[hybrid DFT (HSE06)] baddeleyite-type TiO2 (space group P2_1/c), point defect Ti(i) (remark: further charges may be stable): ε(+3/+4) − Ev = 2.14 eV, Ec − ε(+3/+4) = 1.70 eV, ε(+2/+3) − Ev = 2.80 eV, Ec − ε(+2/+3) = 1.03 eV, ε(+1/+2) − Ev = 3.11 eV, Ec − ε(+1/+2) = 0.73 eV
[r2SCAN with HSE06 band edges] monoclinic SrSn(PO4)2 (space group C2/c), point defect Sb(Sn): ε(−1/+1) − Ev = 3.54 eV, Ec − ε(−1/+1) = 2.28 eV
[hybrid DFT (HSE06)] monoclinic CdZnTe2 (space group Cm), point defect Dy(Cd), site 2a at 0.24 0 0.91 (remark: 4f levels left out): ε(0/+1) − Ev = 1.82 eV, donor ionization energy (0/+1) = 0.02 eV
[r2SCAN with HSE06 band edges] monoclinic Ag2TeS3 (space group Cc), point defect Te(Ag), site 4a at 0.0 0.28 0.46 (remark: further charges may be stable): ε(+1/+3) − Ev = 0.27 eV, Ec − ε(+1/+3) = 2.00 eV, ε(−1/+1) − Ev = 1.06 eV, Ec − ε(−1/+1) = 1.21 eV
[r2SCAN with HSE06 band edges] monoclinic BaSi7N10 (space group Pc), point defect K(Ba) (remark: further charges may be stable): acceptor ionization energy (−1/0) = 1.04 eV, Ec − ε(−1/0) = 4.23 eV
[PBE0] alpha-quartz SiO2 (space group P3221), P on Si's site next to interstitial F (remark: P_Si–F_i(0) is lower with its parts further apart): ε(0/+1) − Ev = 1.35 eV
[hybrid DFT (HSE06)] monoclinic NaSi (space group C2/c), point defect N(Si), site 8f at 0.06 0.2 0.69: ε(−1/+1) − Ev = 1.24 eV, Ec − ε(−1/+1) = 0.43 eV
[hybrid DFT (HSE06)] Au3ScO6 (space group P-1), F on O's site, site 2i at 0.24 0.69 0.15: ε(0/+1) − Ev = 1.33 eV, donor ionization energy (0/+1) = 1.21 eV